Calculated properties

Formula  Space group  Method  Remark  Net magnetic moment [μB per atom]
strontium titanium platinum arsenide Sr2TiPt7As3  I-4m2, #119  r2SCAN meta-GGA  -  0.0
IrGa4Al  I4/mcm  r2SCAN meta-GGA  -  0.0
VBO4  I-4, #82  r2SCAN+U  -  0.0
aluminum arsenide AlAs  -  HSE06 hybrid DFT  -  0.0
Sn7GeO16  Immm  r2SCAN meta-GGA  -  0.0
TmCoGe  Pnma  DFT (PBEsol)  4f moments left out  0.0
cadmium titanium nitride CdTi4N3  P6_3/mmc, #194  r2SCAN meta-GGA  -  0.0
zinc beryllium selenide ZnBe2Se3  Cc, #9  r2SCAN meta-GGA  -  0.0
calcium thulium selenide CaTm2Se4  P2/m, #10  HSE06 hybrid DFT  4f moments left out  0.0
Mo-Co-Ni compound Mo16CoNi31  Fmm2, #42  r2SCAN meta-GGA  the magnetic order is undecided  0.0
Ga3SiCN3  Pmn21  r2SCAN+rVV10  -  0.0
In2SiI8  C2/m  r2SCAN+rVV10  -  0.0
scandium vanadium oxide Sc3VO6  Ia-3, #206  r2SCAN meta-GGA  the magnetic order is undecided  0.0
zinc beryllium telluride ZnBe4Te5  I-4, #82  r2SCAN+rVV10  -  0.0
neodymium scandium antimonide NdScSb  I4/mmm, #139  r2SCAN+rVV10  4f moments left out  0.0
rock-salt SrS  Fm-3m  HSE06 hybrid DFT  -  0.0